Simulation summary

compound, symmetry, system, functional, median free path (heat carriers) [nm], median speed (heat carriers) [km/s], median lifetime (heat carriers) [ps]
CaMgSnO4, Imma, calculated at 300 K, r2SCAN, 37, 3.5, 9.8
Sr2CoRhO6, C2/m, calculated at 300 K, r2SCAN+U, 4.6, 2.7, 2.3